According to WC, NaMg2InSe2S2 in Fmm2 (remark: doubtful: it includes the strain energy of another functional's geometry) has a mixing enthalpy with respect to I-42m NaMg2InSe4 and I-42m NaMg2InS4 of 3.318 meV atom⁻¹.